At the DFT-r2SCAN level, Ba2Pt4InAs3 [P-4m2] shows an interband ε2 (0.5 eV) of 60, an interband ε2 (0.75 eV) of 46, an interband ε2 (1 eV) of 25, an interband ε2 (1.25 eV) of 19, an interband ε2 (1.5 eV) of 16 and an interband ε2 (2 eV) of 13. At the r2SCAN+rVV10 level, AgClO4·H2O [Pbca] shows an electrons per atom (filled shells, O 2p) of 4.8 and a band centre from the valence band top (filled shells, O 2p) of -4.32 eV.